Computed values

With harmonic transition-state theory on RPBE//rev-vdW-DF2, we obtain for HF* → F* + H* on F-precovered Rh(111) (11.9 F atoms/nm²) (1.01 nm² of surface per periodic cell) (remark: the barrier may be too high, as the path starts above the reactants' lowest state; a lower path, on which other bonds change too, may exist; only an estimate, as no saddle converged) a log10 of the backward rate constant in s⁻¹ (300 °C, per site at unit coverages) of 12.0 and a log10 of the reaction probability per collision from the gas (300 °C, if the layer doesn't block it) of -26.5.